Computed values

HSE06-D3(BJ)//r²SCAN+rVV10 run on α-cristobalite SiO2(101) surface with 4.9 single silanols/nm², etch step (*O)3Sn(OH) + HF(g) → (*O)3SnF + H2O(g) (HF replacing OH; Sn in place of the reacting Si atom), 1.63 nm² slab model (remark: not checked against measurements; a lower adsorbed state, with the proton already passed, may exist) finished: adsorption energy before reaction (negative if bound) = -0.60 eV
ωB97M-V//r²SCAN+rVV10 run on hydroxylated hexagonal La2O3(0001), with 10.0 OH per nm², reaction O-H* + AlCl3 → O-AlCl2* + HCl (first ligand exchange), 1.20 nm² cell (remark: not checked against measurements) finished: adsorption energy before reaction (negative if bound) = -3.61 eV, reaction energy (from the separated reactants to the separated products) = -2.44 eV, reaction energy (from the separated reactants to the adsorbed products, before desorption) = -2.87 eV, desorption energy of the gaseous product = 0.43 eV
HSE06-D3(BJ)//r²SCAN+rVV10 run on otherwise H-covered Si(001)-(2×1) with SB steps (nonrebonded), reaction SiCl4(g) → SiCl3* + Cl* (dissociative adsorption) at two neighbouring atoms of a step's edge (bare Si and bare Si), lateral cell area of 4.73 nm² (remark: not checked against measurements) finished: adsorption energy before reaction (negative if bound) = -0.54 eV, reaction energy (from the separated reactants to the product) = -2.49 eV
HSE06-D3(BJ)//r²SCAN+rVV10 run on AlN(10-10), with one NH2 on each top Al and one H on each top N, reaction N-H* + HfCl4 → N-HfCl3* + HCl (first ligand exchange), 0.93 nm² cell (remark: not checked against measurements) finished: adsorption energy before reaction (negative if bound) = -2.46 eV, reaction energy (from the separated reactants to the separated products, at the best site found) = -0.83 eV
rev-vdW-DF2//r²SCAN+rVV10 run on otherwise hydrogen-covered GaN (0001) face with a single In atom incorporated at the closest equivalent outermost-layer site not directly bonded to the reaction center, reaction NH3(g) + CH3* → NH2* + CH4(g) (exchange with a surface group; the molecule's H atom bonds to the surface group's C atom, and the rest of the molecule stays on the surface) at a surface Ga atom, H coverage of 3/4 monolayer, adjacent Ga-H group, surface supercell of 1.05 nm² (remark: not checked against measurements) finished: adsorption energy before reaction (negative if bound) = -1.71 eV, reaction energy (from the separated reactants to the separated products) = -0.74 eV, reaction energy (from the separated reactants to the adsorbed products, before desorption) = -0.53 eV
rev-vdW-DF2//r²SCAN+rVV10 run on Cl-covered Ge(110), reaction P(SiH3)3(g) + Cl* → P(SiH3)2* + SiH3Cl(g) (exchange with a surface group; the two bonds swap partners) at a surface Ge atom, 1.36 nm² cell (remark: not checked against measurements; includes the strain of a crowded layer) finished: adsorption energy before reaction (negative if bound) = -0.47 eV, reaction energy (from the separated reactants to the separated products) = -0.28 eV, reaction energy (from the separated reactants to the adsorbed products, before desorption) = 1.48 eV
rev-vdW-DF2//r²SCAN+rVV10 run on fluorinated monoclinic ZrO2(-111), with 18.0 F per nm², etch step HCl(g) → Cl (on 1 Zr) + H (on 1 O) (HCl splitting its H-Cl bond, starting over Zr and O), 1.33 nm² slab model (remark: not checked against measurements; the surface is metastable, as it has a lower form) finished: adsorption energy before reaction (negative if bound) = -0.30 eV, reaction energy (from the separated reactants to the product) = 0.66 eV
HSE06-D3(BJ)//r²SCAN+rVV10 with a ωB97M-V cluster correction run on strained Si0.5Ge0.5(001)-(2×1):H, lattice-matched in plane to Si (−2.0%), with the reaction site excluded from the H coverage, reaction SiHCl3(g) → SiHCl2* + Cl* (dissociative adsorption; SiHCl2 goes to the Ge atom and Cl to the Si atom) at the two atoms of one dimer (bare Si and bare Ge), lateral cell area of 2.36 nm² (remark: not checked against measurements; one random arrangement of the alloy) finished: adsorption energy before reaction (negative if bound) = -0.60 eV, reaction energy (from the separated reactants to the product) = -2.29 eV